Calculated properties

1. ferroelectric orthorhombic HfO2, fluorine-hydrogen pair (F_O–H_i), most stable geometry for each charge state: DFT-HSE06 (remark: the pair may not be bound; not checked against measurements) transition level (0/+2) above E_v 3.82 eV, pressure coefficient of the energy separation from the VBM up to the (+2/0) level -1 meV/GPa, rate of change with pressure of E_C − E_T for the (+2/0) level 10 meV/GPa